SiCl2/Si(100)-(2×1)-Cl (one Cl bonded to each dimer atom), coverage 0.85 per nm², intact
functional: RPBE-D3//r²SCAN+rVV10
remark: not checked against measurements; at best metastable, as a reacted form is lower in r2SCAN+rVV10
adsorption energy (negative if bound): -0.25 eV

Cl2 adsorbed on bare β-Ga2O3(010), coverage 0.73 per nm², intact
functional: HSE06-D3//r²SCAN+rVV10
remark: not checked against measurements; the surface is metastable, as it has a lower form; at best metastable, as a reacted form is lower in r2SCAN+rVV10
adsorption energy (negative if bound): -0.72 eV